HISS gives fluorine substituting for oxygen in amorphous InGaZnO<sub>4</sub> with a low density of 5.24 g/cm³ (O site, original bond lengths 1.87 Å (Ga), 2.11 Å (In), 2.15 Å (In)) (remark: a learned potential made the glass; not checked against measurements; one site in one model; in a larger cell the conduction band may take its electrons) a transition level below conduction band (+1/-1) of -0.49 eV.